Simulation summary

r2SCAN+rVV10 predicts that a free-standing (110) film of 6 cation layers cut from rutile (P42/mnm) TiO2 (2×1 cell, bare, doped with 1 Sr for Ti and 1 O vacancy per 38 Å² cell, dopants in the second cation layer) (remark: not checked against measurements) has a mean bond-vector displacement upon doping in cation plane 1 from the face nearest the dopants of 0.16 Å, a mean bond-vector displacement upon doping in cation plane 2 from the face nearest the dopants of 1.05 Å, a mean bond-vector displacement upon doping in cation plane 3 from the face nearest the dopants of 0.22 Å, a mean bond-vector displacement upon doping in cation plane 4 from the face nearest the dopants of 0.10 Å, a mean bond-vector displacement upon doping in cation plane 5 from the face nearest the dopants of 0.03 Å and a mean bond-vector displacement upon doping in cation plane 6 from the face nearest the dopants of 0.01 Å.

r2SCAN+rVV10 gives a free-standing (-111) film of 6 cation layers cut from monoclinic (P21/c) ZrO2 (bare, doped with 2 Nd for Zr and 1 O vacancy per 44 Å² cell, dopants in the middle layers) (remark: not checked against measurements) a mean Δ bond vector, doped vs undoped, cation layer 1 from the surface, symmetrized over both faces of 0.10 Å, a mean Δ bond vector, doped vs undoped, cation layer 2 from the surface, symmetrized over both faces of 0.14 Å and a mean Δ bond vector, doped vs undoped, cation layer 3 from the surface, symmetrized over both faces of 0.46 Å.

r2SCAN+rVV10 predicts that a free-standing (001) slab of monoclinic (P21/c) HfO2 with 6 cation layers (2×1 surface cell, unpassivated surfaces, 1 Al_Hf and 1 F_O co-doping per 53 Å² supercell, dopants in the first (outermost) cation layer) (remark: not checked against measurements; includes a lasting rearrangement of the host) has a mean bond-vector displacement upon doping in cation plane 1 from the face nearest the dopants of 0.46 Å, a mean bond-vector displacement upon doping in cation plane 2 from the face nearest the dopants of 0.19 Å, a mean bond-vector displacement upon doping in cation plane 3 from the face nearest the dopants of 0.05 Å, a mean bond-vector displacement upon doping in cation plane 4 from the face nearest the dopants of 0.02 Å, a mean bond-vector displacement upon doping in cation plane 5 from the face nearest the dopants of 0.01 Å and a mean bond-vector displacement upon doping in cation plane 6 from the face nearest the dopants of 0.01 Å.

r2SCAN+rVV10 gives a slab model of the orthorhombic Pca21 Hf0.5Zr0.5O2 (111) surface (free-standing, 6 cation layers) (polar axis c, Hf and Zr in alternate planes, with 1 × (OH⁻ added on the positive face and H⁺ added on the negative face), doped with 2 Y for Hf and 1 O vacancy per 45 Å² cell, dopants in the outermost cation layer at the polarization's negative face) (remark: not checked against measurements; includes a lasting rearrangement of the host) an average bond-vector change from doping in cation layer 1, counting from the positively polarized face of 0.00 Å, an average bond-vector change from doping in cation layer 2, counting from the positively polarized face of 0.00 Å, an average bond-vector change from doping in cation layer 3, counting from the positively polarized face of 0.01 Å, an average bond-vector change from doping in cation layer 4, counting from the positively polarized face of 0.02 Å, an average bond-vector change from doping in cation layer 5, counting from the positively polarized face of 0.11 Å and an average bond-vector change from doping in cation layer 6, counting from the positively polarized face of 0.65 Å.

r2SCAN+rVV10 gives a free-standing (111) slab of monoclinic (P21/c) ZrO2 with 6 cation layers (bare, 1 Ti_Zr per 49 Å² cell, dopants in the second cation layer) (remark: not checked against measurements) a mean bond-vector displacement upon doping in cation plane 1 from the face nearest the dopants of 0.07 Å, a mean bond-vector displacement upon doping in cation plane 2 from the face nearest the dopants of 0.10 Å, a mean bond-vector displacement upon doping in cation plane 3 from the face nearest the dopants of 0.04 Å, a mean bond-vector displacement upon doping in cation plane 4 from the face nearest the dopants of 0.02 Å, a mean bond-vector displacement upon doping in cation plane 5 from the face nearest the dopants of 0.01 Å and a mean bond-vector displacement upon doping in cation plane 6 from the face nearest the dopants of 0.00 Å.

r2SCAN+rVV10 predicts that a free-standing wurtzite (P6_3mc) AlN(0001) slab with 7 cation layers (2×2 lateral cell, 3 adsorbed OH⁻ on the positive polar face and 3 H⁺ on the negative one, 1 Sc on Al sites per 33 Å² in the first cation layer of the negative face) (remark: not checked against measurements) has an average bond-vector change from doping in cation layer 1, counting from the positively polarized face of 0.00 Å, an average bond-vector change from doping in cation layer 2, counting from the positively polarized face of 0.00 Å, an average bond-vector change from doping in cation layer 3, counting from the positively polarized face of 0.00 Å, an average bond-vector change from doping in cation layer 4, counting from the positively polarized face of 0.00 Å, an average bond-vector change from doping in cation layer 5, counting from the positively polarized face of 0.02 Å and an average bond-vector change from doping in cation layer 6, counting from the positively polarized face of 0.04 Å.

r2SCAN+rVV10 predicts that a free-standing TiO2(110) thin film (rutile, P42/mnm, 6 cation layers) (2×1 lateral cell (38 Å²), no adsorbates, 1 substitutional Si at Ti sites, dopants in the film centre) (remark: not checked against measurements) has a mean Δ bond vector, doped vs undoped, cation layer 1 from the surface, symmetrized over both faces of 0.01 Å, a mean Δ bond vector, doped vs undoped, cation layer 2 from the surface, symmetrized over both faces of 0.03 Å and a mean Δ bond vector, doped vs undoped, cation layer 3 from the surface, symmetrized over both faces of 0.07 Å.

r2SCAN+rVV10 predicts that a free-standing (01-12) film of 8 cation layers cut from α (corundum, R-3c) Al2O3 (indexed on a 4.8 × 4.8 × 13.0 Å cell, 2×2 cell, bare, doped with 1 La for Al per 97 Å² cell, dopants in the outermost cation layer) (remark: not checked against measurements) has a mean bond-vector displacement upon doping in cation plane 1 from the face nearest the dopants of 0.19 Å, a mean bond-vector displacement upon doping in cation plane 2 from the face nearest the dopants of 0.07 Å, a mean bond-vector displacement upon doping in cation plane 3 from the face nearest the dopants of 0.02 Å, a mean bond-vector displacement upon doping in cation plane 4 from the face nearest the dopants of 0.01 Å, a mean bond-vector displacement upon doping in cation plane 5 from the face nearest the dopants of 0.00 Å and a mean bond-vector displacement upon doping in cation plane 6 from the face nearest the dopants of 0.00 Å.

r2SCAN+rVV10 predicts that a slab model of the orthorhombic Pca21 ZrO2 (111) surface (free-standing, 6 cation layers) (polar c axis, 1 OH⁻ and 1 H⁺ on the positive and negative faces respectively, doping 1 Sr_Zr and 1 O vacancy per 46 Å², dopants at the positive-face surface cation layer) (remark: not checked against measurements; includes a lasting rearrangement of the host) has an average bond-vector change from doping in cation layer 1, counting from the positively polarized face of 0.53 Å, an average bond-vector change from doping in cation layer 2, counting from the positively polarized face of 0.13 Å, an average bond-vector change from doping in cation layer 3, counting from the positively polarized face of 0.04 Å, an average bond-vector change from doping in cation layer 4, counting from the positively polarized face of 0.01 Å, an average bond-vector change from doping in cation layer 5, counting from the positively polarized face of 0.00 Å and an average bond-vector change from doping in cation layer 6, counting from the positively polarized face of 0.00 Å.

r2SCAN+rVV10 gives a slab model of the orthorhombic Pca21 Hf0.5Zr0.5O2 (001) surface (free-standing, 6 cation layers) (polar axis ∥ c, Hf–Zr alternating planes, 1×2 cell, 2(OH⁻ on +P face + H⁺ on −P face), 1 Ca on Hf and 1 V_O per 53 Å² cell, dopants away from both surfaces in the middle layers) (remark: not checked against measurements) an average bond-vector change from doping in cation layer 1, counting from the positively polarized face of 0.49 Å, an average bond-vector change from doping in cation layer 2, counting from the positively polarized face of 0.42 Å, an average bond-vector change from doping in cation layer 3, counting from the positively polarized face of 0.26 Å, an average bond-vector change from doping in cation layer 4, counting from the positively polarized face of 0.10 Å, an average bond-vector change from doping in cation layer 5, counting from the positively polarized face of 0.05 Å and an average bond-vector change from doping in cation layer 6, counting from the positively polarized face of 0.02 Å.

r2SCAN+rVV10 gives a free-standing (-111) slab of monoclinic (P21/c) HfO2 with 6 cation layers (bare, 1 Ce_Hf per 44 Å² cell, dopants in the second cation layer) (remark: not checked against measurements) a mean bond-vector displacement upon doping in cation plane 1 from the face nearest the dopants of 0.04 Å, a mean bond-vector displacement upon doping in cation plane 2 from the face nearest the dopants of 0.11 Å, a mean bond-vector displacement upon doping in cation plane 3 from the face nearest the dopants of 0.04 Å, a mean bond-vector displacement upon doping in cation plane 4 from the face nearest the dopants of 0.01 Å, a mean bond-vector displacement upon doping in cation plane 5 from the face nearest the dopants of 0.00 Å and a mean bond-vector displacement upon doping in cation plane 6 from the face nearest the dopants of 0.01 Å.

r2SCAN+rVV10 gives a freestanding Hf0.5Zr0.5O2 membrane with (101) faces and 6 cation layers, derived from the tetragonal P42/nmc polymorph (Miller indices for a 3.6 × 3.6 × 5.2 Å cell, alternating Hf and Zr planes, unpassivated, 2 La_Hf + 1 V_O per 45 Å² cell, dopants in the surface cation layer) (remark: not checked against measurements; the doped film is only metastable) a mean bond-vector displacement upon doping in cation plane 1 from the face nearest the dopants of 0.45 Å, a mean bond-vector displacement upon doping in cation plane 2 from the face nearest the dopants of 0.43 Å, a mean bond-vector displacement upon doping in cation plane 3 from the face nearest the dopants of 0.10 Å, a mean bond-vector displacement upon doping in cation plane 4 from the face nearest the dopants of 0.03 Å, a mean bond-vector displacement upon doping in cation plane 5 from the face nearest the dopants of 0.01 Å and a mean bond-vector displacement upon doping in cation plane 6 from the face nearest the dopants of 0.01 Å.

r2SCAN+rVV10 gives a free-standing (001) film of 6 cation layers cut from antipolar orthorhombic (Pbca) Hf0.5Zr0.5O2 (indexed on a 10.0 × 5.2 × 5.1 Å cell, Hf and Zr in alternate planes, bare, doped with 2 Gd for Hf and 1 O vacancy per 53 Å² cell, dopants in the second cation layer) (remark: not checked against measurements; includes a lasting rearrangement of the host) a mean bond-vector displacement upon doping in cation plane 1 from the face nearest the dopants of 0.94 Å, a mean bond-vector displacement upon doping in cation plane 2 from the face nearest the dopants of 0.91 Å, a mean bond-vector displacement upon doping in cation plane 3 from the face nearest the dopants of 0.37 Å, a mean bond-vector displacement upon doping in cation plane 4 from the face nearest the dopants of 0.05 Å, a mean bond-vector displacement upon doping in cation plane 5 from the face nearest the dopants of 0.02 Å and a mean bond-vector displacement upon doping in cation plane 6 from the face nearest the dopants of 0.01 Å.

r2SCAN+rVV10 predicts that a free-standing (001) film of 6 cation layers cut from monoclinic (P21/c) Hf0.5Zr0.5O2 (Hf and Zr in alternate planes, 2×1 cell, bare, doped with 1 Ge for Hf per 53 Å² cell, dopants in the middle layers) (remark: not checked against measurements) has an average bond-vector distortion on doping, cation layer 1 counted from the higher-vacuum-level face of the undoped film of 0.10 Å, an average bond-vector distortion on doping, cation layer 2 counted from the higher-vacuum-level face of the undoped film of 0.15 Å, an average bond-vector distortion on doping, cation layer 3 counted from the higher-vacuum-level face of the undoped film of 0.20 Å, an average bond-vector distortion on doping, cation layer 4 counted from the higher-vacuum-level face of the undoped film of 0.07 Å, an average bond-vector distortion on doping, cation layer 5 counted from the higher-vacuum-level face of the undoped film of 0.03 Å and an average bond-vector distortion on doping, cation layer 6 counted from the higher-vacuum-level face of the undoped film of 0.02 Å.

r2SCAN+rVV10 gives a free-standing (-111) slab of monoclinic (P21/c) ZrO2 with 6 cation layers (2×1 cell, bare, 2 Y_Zr + 1 V_O per 89 Å² cell, dopants in the second cation layer) (remark: not checked against measurements; includes a move of the O vacancy to the surface) a mean bond-vector displacement upon doping in cation plane 1 from the face nearest the dopants of 0.47 Å, a mean bond-vector displacement upon doping in cation plane 2 from the face nearest the dopants of 0.27 Å, a mean bond-vector displacement upon doping in cation plane 3 from the face nearest the dopants of 0.13 Å, a mean bond-vector displacement upon doping in cation plane 4 from the face nearest the dopants of 0.07 Å, a mean bond-vector displacement upon doping in cation plane 5 from the face nearest the dopants of 0.04 Å and a mean bond-vector displacement upon doping in cation plane 6 from the face nearest the dopants of 0.03 Å.